crystal	space group	system	theory	result
La16In14HfRuO48	No. 2	-	r²SCANh	magnetic moment per atom 0.00 μB per atom
Zr13N15	No. 12	-	DFT (r2SCAN)	crystallographic density Dx 6.47 g cm⁻³; decomposition energy (negative if stable) 4 meV atom⁻¹; cohesive energy Ec 7.08 eV/atom; DOS(EF) 0.21 per eV per atom
MnSi2 (manganese disilicide)	No. 139	(1 0 1) surface plane	DFT (r2SCAN)	vacuum work function 4.95 eV
Y4GaSe8	No. 216	-	r²SCAN+rVV10	V/N 28.3 A^3/atom
CH	P-3m1	-	r²SCAN+D4	crystallographic density Dx 1.68 g cm⁻³; decomposition energy (negative if stable) 49 meV atom⁻¹
Zn6InAl8Sb9Te6	No. 5	-	DFT (r2SCAN)	high-frequency dielectric constant ε∞ (r2SCAN) 9.66
CuAlSiSe4	I-4	-	r²SCAN+rVV10	magnetic moment per atom 0.00 μB per atom
CdBON	No. 167	-	DFT (r2SCAN)	E_form -1.16 eV/atom